formula	case	method	remark	result
adlayer of Cp on Si-terminated tetragonal MoSi2(112)	1.24 nm² cell	RPBE//rev-vdW-DF2	not checked against measurements; the surface itself rearranges; a forced packing, past saturation	average formation energy per adsorbate at a coverage of 5.6 nm⁻², relative to gas-phase CH$_4$ and H$_2$ 7.70 eV
an adlayer of atomic I on Si-terminated IrSi(011) (axes b < a < c)	1.57 nm² cell	r2SCAN+rVV10//rev-vdW-DF2	not checked against measurements	ΔE$_f$ per adsorbate at 10.2 nm^-2 vs. I2(g), mean -1.10 eV
H/HfN(100) adlayer system with atomic H on the mixed Hf/N termination	1.03 nm² cell	optB88-vdW//rev-vdW-DF2	not checked against measurements; lies above a mixture of thinner and denser layers in rev-vdW-DF2; the program warned about an electronic state	ΔE$_f$ per adsorbate at 7.8 nm^-2 vs. H$_2$(g), mean -0.27 eV
Si-terminated NiSi$_2$(111) with an adlayer of SiH$_3$	1.15 nm² cell	RPBE//rev-vdW-DF2	not checked against measurements	average formation energy per adsorbate at a coverage of 7.8 nm⁻², relative to gas-phase SiH$_4$ and H$_2$ 0.30 eV; average formation energy per adsorbate at a coverage of 8.7 nm⁻², relative to gas-phase SiH$_4$ and H$_2$ 0.57 eV; average formation energy per adsorbate at a coverage of 9.5 nm⁻², relative to gas-phase SiH$_4$ and H$_2$ 0.80 eV
NH$_2$ adlayer/β-Mo$_2$N(001) (Mo/N-terminated)	1.08 nm² cell	RPBE//rev-vdW-DF2	not checked against measurements	average formation energy per adsorbate at a coverage of 0.9 nm⁻², relative to gas-phase NH$_3$ and H$_2$ -0.49 eV; average formation energy per adsorbate at a coverage of 3.7 nm⁻², relative to gas-phase NH$_3$ and H$_2$ -0.52 eV; average formation energy per adsorbate at a coverage of 5.6 nm⁻², relative to gas-phase NH$_3$ and H$_2$ -0.51 eV; average formation energy per adsorbate at a coverage of 6.5 nm⁻², relative to gas-phase NH$_3$ and H$_2$ -0.46 eV; average formation energy per adsorbate at a coverage of 7.4 nm⁻², relative to gas-phase NH$_3$ and H$_2$ -0.44 eV; average formation energy per adsorbate at a coverage of 9.3 nm⁻², relative to gas-phase NH$_3$ and H$_2$ -0.30 eV
adsorbed SiCl on the Si-terminated (112) surface of tetragonal WSi$_2$	1.24 nm² cell	RPBE//rev-vdW-DF2	not checked against measurements; the surface itself rearranges	mean formation energy per adsorbate at 6.4 per nm², referenced to SiH$_4$(g), HCl(g) and H$_2$(g) -0.65 eV; mean formation energy per adsorbate at 10.5 per nm², referenced to SiH$_4$(g), HCl(g) and H$_2$(g) -0.27 eV
an adlayer of atomic F on Si-terminated PtSi(011) (axes b < a < c)	1.58 nm² cell	rev-vdW-DF2	not checked against measurements	ΔE$_f$ per adsorbate at 0.6 nm^-2 vs. F$_2$(g), mean -4.51 eV; ΔE$_f$ per adsorbate at 2.5 nm^-2 vs. F$_2$(g), mean -4.52 eV; ΔE$_f$ per adsorbate at 5.1 nm^-2 vs. F$_2$(g), mean -4.52 eV
an adlayer of atomic N on Si-terminated TiSi(210) (axes b < c < a)	0.97 nm² cell	RPBE//rev-vdW-DF2	not checked against measurements	ΔE$_f$ per adsorbate at 1.0 nm^-2 vs. N$_2$(g), mean -0.73 eV; ΔE$_f$ per adsorbate at 4.1 nm^-2 vs. N$_2$(g), mean -0.72 eV; ΔE$_f$ per adsorbate at 6.2 nm^-2 vs. N$_2$(g), mean -0.63 eV; ΔE$_f$ per adsorbate at 8.2 nm^-2 vs. N$_2$(g), mean -0.57 eV
layer of O adatoms on the Si-terminated C49-TiSi$_2$(021) surface (a < c < b setting)	1.36 nm² cell	r2SCAN+rVV10//rev-vdW-DF2	not checked against measurements; the surface itself rearranges; may be far too high, as forms that rebuild the surface were set aside	ΔE$_f$ per adsorbate at 14.7 nm^-2 vs. O$_2$(g), mean -3.86 eV; ΔE$_f$ per adsorbate at 16.9 nm^-2 vs. O$_2$(g), mean -3.87 eV
adlayer of acac on the Co/Si-terminated CoSi$_2$(110) surface	1.21 nm² cell, acac: acetylacetonate	rev-vdW-DF2	not checked against measurements; the surface itself rearranges	mean formation energy per adsorbate at 4.1 per nm², referenced to CH$_4$(g), H$_2$O(g) and H$_2$(g) 4.70 eV
N,N'-dimethylacetamidinate adlayer on the (0001) surface of ruthenium	1.59 nm² cell, Me-amd: N,N'-dimethylacetamidinate	RPBE//rev-vdW-DF2	not checked against measurements	mean formation energy per adsorbate at 0.6 per nm², referenced to CH$_4$(g), NH$_3$(g) and H$_2$(g) 4.85 eV; mean formation energy per adsorbate at 1.3 per nm², referenced to CH$_4$(g), NH$_3$(g) and H$_2$(g) 4.97 eV; mean formation energy per adsorbate at 1.9 per nm², referenced to CH$_4$(g), NH$_3$(g) and H$_2$(g) 5.06 eV; mean formation energy per adsorbate at 2.5 per nm², referenced to CH$_4$(g), NH$_3$(g) and H$_2$(g) 5.18 eV; mean formation energy per adsorbate at 3.1 per nm², referenced to CH$_4$(g), NH$_3$(g) and H$_2$(g) 5.41 eV; mean formation energy per adsorbate at 3.8 per nm², referenced to CH$_4$(g), NH$_3$(g) and H$_2$(g) 5.78 eV
N adatom layer on the (110) face of tungsten	1.14 nm² cell	RPBE//rev-vdW-DF2	-	ΔE$_f$ per adsorbate at 0.9 nm^-2 vs. N$_2$(g), mean -1.52 eV; ΔE$_f$ per adsorbate at 5.3 nm^-2 vs. N$_2$(g), mean -1.53 eV; ΔE$_f$ per adsorbate at 7.0 nm^-2 vs. N$_2$(g), mean -1.50 eV; ΔE$_f$ per adsorbate at 8.8 nm^-2 vs. N$_2$(g), mean -1.35 eV; ΔE$_f$ per adsorbate at 10.5 nm^-2 vs. N$_2$(g), mean -1.15 eV; ΔE$_f$ per adsorbate at 12.3 nm^-2 vs. N$_2$(g), mean -0.93 eV
N/γ-TiAl(110) (Al-terminated)	1.37 nm² cell	RPBE//rev-vdW-DF2	not checked against measurements; lies above a mixture of thinner and denser layers in rev-vdW-DF2	ΔE$_f$ per adsorbate at 4.4 nm^-2 vs. N$_2$(g), mean -1.25 eV
H/NiAl(110) adlayer system with atomic H on the mixed Al/Ni termination	0.94 nm² cell	rev-vdW-DF2	not checked against measurements	ΔE$_f$ per adsorbate at 1.1 nm^-2 vs. H$_2$(g), mean -0.31 eV; ΔE$_f$ per adsorbate at 4.3 nm^-2 vs. H$_2$(g), mean -0.31 eV; ΔE$_f$ per adsorbate at 6.4 nm^-2 vs. H$_2$(g), mean -0.26 eV; ΔE$_f$ per adsorbate at 8.5 nm^-2 vs. H$_2$(g), mean -0.24 eV; ΔE$_f$ per adsorbate at 10.7 nm^-2 vs. H$_2$(g), mean -0.20 eV; ΔE$_f$ per adsorbate at 12.8 nm^-2 vs. H$_2$(g), mean -0.17 eV
Cl/Al$_3$Ta(110) adlayer system with atomic Cl on the Al termination	1.4 nm² cell	RPBE//rev-vdW-DF2	not checked against measurements; the surface itself rearranges; may be far too high, as forms that rebuild the surface were set aside	ΔE$_f$ per adsorbate at 12.9 nm^-2 vs. Cl$_2$(g), mean -1.26 eV
H/TaSi$_2$(10$\bar{1}$2) adlayer system with atomic H on the Si termination	1.53 nm² cell	RPBE//rev-vdW-DF2	not checked against measurements	ΔE$_f$ per adsorbate at 0.7 nm^-2 vs. H$_2$(g), mean -0.22 eV; ΔE$_f$ per adsorbate at 2.0 nm^-2 vs. H$_2$(g), mean -0.21 eV; ΔE$_f$ per adsorbate at 3.9 nm^-2 vs. H$_2$(g), mean -0.12 eV; ΔE$_f$ per adsorbate at 7.9 nm^-2 vs. H$_2$(g), mean -0.10 eV; ΔE$_f$ per adsorbate at 9.8 nm^-2 vs. H$_2$(g), mean -0.10 eV; ΔE$_f$ per adsorbate at 13.8 nm^-2 vs. H$_2$(g), mean -0.09 eV